Computed values

formula  space group  method  volume [Å³/atom]
Ta2NbP  Cmcm  GGA-PBEsol  16.1